DFT-PBEsol gives Zr4NiGa (space group P4/mcc, no. 124) a density of states within about 0.4 eV of the Fermi level of 1.225 states/eV per atom, an elastic constant C11 of 172.7 GPa, an elastic constant C12 of 107.0 GPa, an elastic constant C13 of 92.48 GPa, an elastic constant C33 of 156.5 GPa and an elastic constant C44 of 23.77 GPa. GFN1-xTB (tight binding) predicts that a neutral C vacancy (VC) in Si4CGe3 (space group P-4m2, no. 115) (supercell of 64 atoms) has a density of states within about 0.4 eV of the Fermi level of 0.163 states/eV per atom. HSE12 predicts that a neutral Pt-on-Ge antisite defect (PtGe) (site 2 of 3) in Sr2Pt3InGe4 (space group P-4m2, no. 115) (supercell of 30 atoms) has a density of states within about 0.4 eV of the Fermi level of 0.318 states/eV per atom. DFT-PBEsol gives a neutral Ga vacancy (VGa) in Pt6GaGe (space group I-42m, no. 121) (supercell of 32 atoms) a density of states within about 0.4 eV of the Fermi level of 0.565 states/eV per atom. BEEF-vdW predicts that a Hf-on-Ti substitution (HfTi) in ScTiIr (space group P31m, no. 157) (1 of 9 replaced) has a density of states within about 0.4 eV of the Fermi level of 1.070 states/eV per atom. rVV10 gives Hf4S3Se3Te2 (space group Cm, no. 8) (remark: doubtful) a density of states within about 0.4 eV of the Fermi level of 0.200 states/eV per atom. OFR2 predicts that a Pd-on-Rh substitution (PdRh) in MgScRhZn (space group F-43m, no. 216) (1 of 8 replaced) has a density of states within about 0.4 eV of the Fermi level of 0.588 states/eV per atom. OFR2 predicts that a neutral Cu-on-Ru antisite in Sc4RuCu2Zn (space group R-3m) (32-atom cell) has a density of states within about 0.4 eV of the Fermi level of 0.688 states/eV per atom. TASK predicts that a neutral Se vacancy (VSe) (site 4 of 5) in TaSn2SSe5 (space group P3m1, no. 156) (supercell of 36 atoms) has a density of states within about 0.4 eV of the Fermi level of 0.239 states/eV per atom. WC gives BaPd3Ga2 (space group P6/mmm, no. 191) a density of states within about 0.4 eV of the Fermi level of 0.331 states/eV per atom. DFT-PBEsol predicts that a Pd-on-Rh substitution (PdRh) (site 2 of 2) in RhSi2 (space group C2/m, no. 12) (1 of 12 replaced) (remark: doubtful) has a density of states within about 0.4 eV of the Fermi level of 0.249 states/eV per atom. WC gives titanium trialuminide (space group I4/mmm, no. 139) a density of states within about 0.4 eV of the Fermi level of 0.388 states/eV per atom.